r2SCAN meta-GGA gives a neutral F vacancy in HfAsO4F (C2/m) (28-atom cell, from the pure elements) an E<sub>f</sub> of 5.22 eV.
r2SCAN meta-GGA predicts that a titanium atom occupying a tantalum lattice site in Al<sub>3</sub>CoTa<sub>2</sub> (No. 166) (on 1 of 8 sublattice sites) has a DOS within ~0.4 eV of E<sub>F</sub> of 0.737 states/eV per atom.
PET-OMat-S+D3(BJ) (machine-learned potential) gives AlSbTeZn (No. 8) a B<sub>0</sub> of 50 GPa.
r2SCAN meta-GGA gives Ag substituting for Sn in Pb3SnSe2Te2 (P4mm) (1 in 4) (remark: doubtful: it includes the strain energy of another functional's geometry) a substitutional energy of 0.56 eV.
r2SCAN meta-GGA gives a neutral vacant zinc site in K<sub>2</sub>Po<sub>2</sub>Zn (No. 72) (30 atoms per supercell, pure elements as reference) an E<sub>f</sub> of 2.03 eV.
mBEEF gives a sulfur atom occupying a nitrogen lattice site in AsGa<sub>4</sub>NP<sub>2</sub> (No. 6) (on 1 of 4 sublattice sites) (remark: doubtful: it includes the strain energy of another functional's geometry) a substitutional energy of -0.94 eV.
r2SCAN meta-GGA gives C<sub>7</sub>Ta<sub>4</sub>Zr<sub>3</sub> (No. 8) a DOS within ~0.4 eV of E<sub>F</sub> of 0.258 states/eV per atom.
DFT (PBEsol) predicts that Sc6As2PSb3 (C2/m) has a DOS within ~0.4 eV of E<sub>F</sub> of 0.249 states/eV per atom, a shear modulus (VRH average) of 45.72 GPa, an E<sub>Hill</sub> of 116.0 GPa, a highest zone-center phonon frequency of the computed cell of 294.4 cm⁻¹, a formation energy referenced to the R-3m phases of Sc<sub>2</sub>AsSb and Sc<sub>2</sub>PSb of 2.032 meV/atom and a ν (Hill average) of 0.269.
HSE06 hybrid DFT predicts that a 2D sheet of GeSbTe<sub>3</sub> (No. 11) (layer count 1) (remark: doubtful: it includes the strain energy of another functional's geometry) has a ΔH<sub>f</sub> of -0.04 eV atom⁻¹.
DFT-LDA predicts that the (100) surface of Ru<sub>2</sub>Si<sub>2</sub>U (No. 139) (8.2 Å thin film) (remark: not the ground state) has a net spin moment of 0.34 μB/atom.
MS-B86bl gives CaZn<sub>5</sub>Zr<sub>4</sub> (No. 123) a DOS within ~0.2 eV of E<sub>F</sub> of 0.408 states/eV per atom.
r2SCAN+SOC gives a cadmium atom occupying a tantalum lattice site in A15 SnTa<sub>3</sub> (on 1 of 24 sublattice sites) a DOS within ~0.4 eV of E<sub>F</sub> of 0.755 states/eV per atom.
HSE06 hybrid DFT gives the (11-20) surface of BaGa<sub>2</sub>Ir (No. 166) (8.6 Å thin film) a work function φ of 3.21 eV.
HISS gives orthorhombic LaO<sub>4</sub>Ta a calculated largest spacing between adjacent energy levels near the Fermi level of 5.789 eV and a calculated E<sub>LUMO</sub> − E<sub>HOMO</sub> of 5.789 eV.
DFT (PBEsol) predicts that Al<sub>4</sub>BaPt<sub>4</sub> (No. 87) has a stiffness matrix element C33 of 241.3 GPa, a stiffness matrix element C44 of 20.21 GPa, a ν (Hill average) of 0.368, a longitudinal sound velocity v<sub>l</sub> (polycrystalline) of 4.043 km s⁻¹, a shear sound speed (polycrystalline) of 1.846 km s⁻¹ and a θ<sub>D</sub>^el of 230.0 K.
DFT-LDA predicts that rhombohedral La<sub>2</sub>MnNiO<sub>6</sub> has a highest spin magnetic moment among all atomic sites of 2.789 μ_B. Experimentally, La2MnNiO6 (double perovskite) has an ordered moment of 3 μB (ceramic, for Mn, neutron diffraction).